DFT results

initially clean Pt(111) after adsorption of 7.5 O atoms per nm², removal of one surface atom as PtO2(g), 0.80 nm² cell by r2SCAN+rVV10 (remark: not checked against measurements; a rebuilt layer, which a real surface needn't reach; an upper bound) => lowest removal energy found among the sites, with any ligands supplied by the surface 5.05 eV
methylated amorphous SiO2 with 2.8 × 10¹⁴ Si-CH3/cm² and 1.4 × 10¹⁴ OH/cm² (SiOCH model), reaction C-H* + RuO4 → C-(RuO4·H)* at a full inhibitor layer of HCOOH (bound by HCOOH + OH* → CHO2* + H2O; 1.4 per nm²), less one molecule per cell,, 1.45 nm² cell, gas at 10 Pa by transition-state theory on optB88-vdW//r2SCAN+rVV10 (remark: not checked against measurements; one patch of a glass that a learned potential made; the slab may have a lower form; with estimated vibrations) => log10 of the forward rate constant from the adsorbed state (s⁻¹) at 250 °C -0.2
a-In–Ga–Zn–O with cation ratio In:Ga:Zn = 10:1:1, In atom (bonded to 6 O; to 5 O without the defect; 3.80 Å from the defect) at an O vacancy holding one H (charge +1; as H on metal; the missing O was bonded to 4 In; nearest metals In at 2.1 Å, In at 2.2 Å, In at 2.3 Å, In at 2.6 Å and In at 3.5 Å) by HSE06 on r2SCAN geometries (remark: such values missed their lab check, which had only other elements; a learned potential made the glass; the sign means little, as η is near 1) => ¹¹⁵In NMR quadrupolar coupling parameter C_Q -370 MHz
the gas-phase reaction MnCp(CO)2(PH3) → MnCp(CO)(PH3) + CO by a collision-limit estimate on PBE0-D3(BJ) (remark: not checked against measurements) => log10 of an upper bound on the high-pressure rate constant in s⁻¹ at 200 °C -2.0, log10 of an upper bound on the high-pressure rate constant in s⁻¹ at 300 °C 1.6, log10 of an upper bound on the high-pressure rate constant in s⁻¹ at 400 °C 4.2
free-standing hexagonal BN monolayer with one N atom replaced by Cu by rev-vdW-DF2 => equilibrium charge state at midgap 0.00 e
gas-phase reaction TeHF → TeH + F by a collision-limit estimate on ωB97M-V//PBE0-D3(BJ) (remark: not checked against measurements; spin-orbit coupling is treated only roughly) => log10 of an upper bound on the high-pressure rate constant in s⁻¹ at 200 °C -20.8, log10 of an upper bound on the high-pressure rate constant in s⁻¹ at 300 °C -14.4, log10 of an upper bound on the high-pressure rate constant in s⁻¹ at 400 °C -9.9
porous organosilicate glass (SiCOH) with two methyl groups to three Si (modelled as Si27C18O45H54), one Ne atom, at one cell's lowest site, centred 2.98 Å from the nearest atom of the undisturbed glass, closest contact Ne to H 2.98 Å, at rest by r2SCAN+rVV10 (remark: the glass is a bond-switching model) => harmonic vibrational frequency of the guest's highest mode with the glass atoms frozen 50 cm⁻¹, guest harm. vib. freq. (2nd highest, glass fixed) 50 cm⁻¹, 3rd highest harmonic frequency of the guest (host atoms fixed) 40 cm⁻¹
In3AlAs4 (space group P-43m), Y_Al, an ordered alloy by DD-RSH-CAM => only stable charge state 0.00 e
the aqueous equilibrium [Ni(H2O)6]²⁺ + S2O3²⁻ ⇌ [Ni(S2O3)(H2O)5] + H2O, ligand, in any protonation state: thiosulfate by ωB97M-V/SMD//B3LYP-D4 with no outer waters (remark: this method missed its lab check; the method's mean absolute error on like measurements is 8.1 log units) => log stability constant (log₁₀ K) at 25 °C 11.3, standard reaction Gibbs energy at 25 °C -64.5 kJ/mol
gas-phase dissociative ionization e⁻ + GeMe3(OSiMe3) → GeMe3 + OSiMe3⁺ (rearranged) + 2 e⁻ by ωB97M-V//ωB97X-D3(BJ) (remark: not checked against measurements) => thermochemical reaction threshold ΔE(0 K) 10.73 eV
a-Si3N4 with 4.3 NH2/nm² and 4.3 NH/nm², reaction N-H* + HfCp(NMe2)3 → N-Hf(C5H5)(NMe2)2* + HNMe2 (HfCp(NMe2)3 = (cyclopentadienyl)tris(dimethylamido)hafnium) at a full inhibitor layer of 1,2,4-triazole (bound by triazole + NH2* → C2H2N3* + NH3; 3.4 per nm²), 1.16 nm² cell by ωB97M-V//r2SCAN+rVV10 (remark: not checked against measurements; its edge-sharing tetrahedra may be unusually reactive; one patch of a glass that a learned potential made; the separated products may be too high; the slab has a lower form) => ΔE_r for non-interacting reactants going to non-interacting products -0.51 eV
dimerized Si(100)-(2×1) surface saturated with one H atom per dimer atom, bis(ethylcyclopentadienyl)ruthenium adsorbed on a full inhibitor layer of butylphosphonic acid (bound by BuPO3H2 + H* → PC4H10O3* + H2; 5.1 per nm²), 1.18 nm² cell by HSE06-D3(BJ)//r2SCAN+rVV10 (remark: not checked against measurements) => molecular ΔE_ads (negative for binding) -0.61 eV
outward H diffusion at Pd(100), 1.6 H atoms/nm², from its most stable site 2.15 to 4.3 Å deep to that up to 2.15 Å deep by RPBE on rescaled rev-vdW-DF2 geometries => E_a (overall, without ZPE) 0.11 eV
amorphous In-Ga-Zn oxide (In:Ga:Zn = 1:2:1), Zn atom (neighbours O at 1.92, 1.95, 2.11 and 2.34 Å; H at 1.78 Å; nearest metal In at 3.22 Å; 1.78 Å from the defect) at interstitial H (charge 0; as H on metal; nearest metals Zn at 1.8 Å, Ga at 2.5 Å, Ga at 2.9 Å, Ga at 3.0 Å and Ga at 3.1 Å) by HSE06 on r2SCAN geometries (remark: a learned potential made the glass; the isotropic part lacks core polarization; this form is never the stable one in HSE06) => isotropic HFCC of ⁶⁷Zn -11.4 MHz, ⁶⁷Zn hyperfine tensor eigenvalue closest to zero 6.8 MHz, principal value of A(⁶⁷Zn) with the second-largest magnitude -19.7 MHz, principal ⁶⁷Zn hyperfine coupling constant of largest magnitude -21.3 MHz
bare anatase TiO2(101), Cl atom (bonded to Mo) of intact adsorbed MoO2Cl2, coverage 0.86 per nm² by r2SCAN ΔSCF on r2SCAN+rVV10 geometries (remark: not checked against measurements; partly dissociated, with a bond stretched by over 18%) => Cl 2p3/2 binding energy minus that of Cl bonded to Mo in gaseous MoO2Cl2 -2.15 eV, initial-state contribution to the Cl 2p3/2 core-level shift relative to Cl bonded to Mo in gas-phase MoO2Cl2 -0.73 eV, final-state contribution to the Cl 2p3/2 core-level shift relative to Cl bonded to Mo in gas-phase MoO2Cl2 -1.42 eV
fcc Rh Σ11 (113)[1-10] symmetric tilt grain boundary containing Sn solute, one solute atom per 0.84 nm² by DFT-PBEsol (remark: only its sign in r2SCAN was checked against measurements) => solute-induced change in the work of separation per solute atom in the Rice-Wang model, solute staying where cleavage leaves it (negative = embrittling) -1.45 eV